BEEF-vdW gives a (010) surface slab of MnIr$_{5}$ (about 11 Å thick, with Co for the outermost Ir) a total magnetic moment per atom of 0.93 μB/atom.
DFT-PBEsol predicts that the (110) face of BaCuMnSe$_{3}$ (Cmcm) (7.6 Å film) has a total magnetic moment per atom of 0.67 μB/atom.
optPBE-vdW predicts that VPd$_{5}$ (Cmmm) has a total magnetic moment per atom of 0.15 μB/atom.
WC gives the (11-20) surface of BaVF6 (R-3) (3.7 Å film) a total magnetic moment per atom of 0.12 μB/atom.
hybrid DFT (HSE06) predicts that Mn2Fe5 (P-1) has a total magnetic moment per atom of 3.16 μB/atom.
DFT (LDA) predicts that Co2IrPtAl12 (Pm) has a total magnetic moment per atom of 0.11 μB/atom.
DFT (r2SCAN) predicts that Ba$_{2}$SrMnS$_{5}$O (I4mm) has a total magnetic moment per atom of 0.14 μB/atom.
DFT-PBEsol predicts that Co8Pt3 (C2/m) has a total magnetic moment per atom of 1.35 μB/atom.
hybrid DFT (HSE06) gives the (110) face of FeCo$_{2}$Ni$_{2}$ (I4mm) (7.0 Å film) a total magnetic moment per atom of 1.72 μB/atom.
DFT (r2SCAN) gives the (110) surface of CrCo2Ge (Fm-3m) (4.0 Å film) (remark: doubtful) a total magnetic moment per atom of 0.48 μB/atom.
DFT (r2SCAN) gives PuIr$_{2}$Si$_{2}$ (P4/nmm) (remark: not the ground state) a total magnetic moment per atom of 1.03 μB/atom.
r2SCAN+rVV10 gives the (0001) surface of Co2Ni3Cu (P-3m1) (18.2 Å film) a total magnetic moment per atom of 0.98 μB/atom.
r2SCAN+rVV10 predicts that a sheet of MnCoSe2 (P-4m2) (1 layer) has a total magnetic moment per atom of 1.53 μB/atom.
hybrid DFT (HSE06) gives the (10$\bar{1}$0) face of RuCoNi$_{2}$ (R$\bar{3}$m) (5.1 Å film) a total magnetic moment per atom of 1.35 μB/atom.
rVV10 gives VCl$_{2}$I (Cmcm) a total magnetic moment per atom of 0.50 μB/atom.
vdW-DF-C09 gives BaCoO3 (Cmcm) a total magnetic moment per atom of 0.36 μB/atom.
TM gives a sheet of CdMn2Br6 (C2/m) (2 layers) a total magnetic moment per atom of 1.11 μB/atom.
DFT (r2SCAN) predicts that the (110) face of Fe$_{4}$CoAl (P4/mmm) (7.9 Å film) has a total magnetic moment per atom of 2.05 μB/atom.
r2SCAN+rVV10 predicts that the (001) face of MnCo$_{5}$Ga$_{6}$ (Immm) (6.0 Å film) (remark: doubtful) has a total magnetic moment per atom of 0.69 μB/atom.
SCAN+rVV10 gives CoNi$_{2}$Ga (P4/mmm) a total magnetic moment per atom of 0.53 μB/atom.
r2SCAN+rVV10 predicts that Co$_{2}$RuNiCu$_{3}$ (Fmm2) has a total magnetic moment per atom of 0.64 μB/atom.
HISS predicts that the (101) face of Nb$_{5}$Cr$_{4}$Al (P4/mmm) (12.2 Å film) has a total magnetic moment per atom of 0.50 μB/atom.
hybrid DFT (HSE06) predicts that the (110) surface of TaNbMoMn (P4mm) (6.6 Å film) (remark: doubtful: the cells may be in different spin or electronic states, so their differences needn't come from the stated change) has a total magnetic moment per atom of 0.62 μB/atom.
TM gives Rb$_{2}$CrCl$_{4}$ (I4/mmm) a total magnetic moment per atom of 0.57 μB/atom.
HSE06+D3(BJ) predicts that ErSCl (Pmmn) has a total magnetic moment per atom of 1.00 μB/atom.
DFT-PBEsol gives GdRhSi (Pnma) a total magnetic moment per atom of 2.38 μB/atom.
DFT-PBEsol gives the (100) face of PdNi$_{2}$ (Immm) (5.2 Å film) a total magnetic moment per atom of 0.59 μB/atom.
DFT (r2SCAN) predicts that the (100) face of RhCo$_{5}$Ni$_{2}$ (Pmmn) (6.0 Å film) has a total magnetic moment per atom of 1.48 μB/atom.
BLYP gives Fe$_{4}$RhPd$_{4}$ (I4/mmm) a total magnetic moment per atom of 1.55 μB/atom.
HISS predicts that the (100) face of BaLaFeO$_{4}$ (I4mm) (5.6 Å film) has a total magnetic moment per atom of 0.71 μB/atom.
DFT-PBEsol predicts that the (001) face of FePt$_{2}$ (I4/mmm) (11.3 Å film) has a total magnetic moment per atom of 1.26 μB/atom.
r2SCAN+D3(BJ) gives Rb$_{2}$NbVO$_{2}$I$_{8}$ (P$\bar{1}$) a total magnetic moment per atom of 0.05 μB/atom.